Computed values

[r2SCAN+U] Ba3Cr2WO9 (P63/mmc): electron effective mass m* = 1.80 m0
[r2SCAN+U] Rb2ZnCo3F12 (P-1): electron effective mass m* = 36.00 m0
[r2SCAN+rVV10] cubic K2SnBr6: electron effective mass m* = 0.33 m0
[r2SCAN] Sr3ZnNb2O9 (P-3m1): electron effective mass m* = 0.97 m0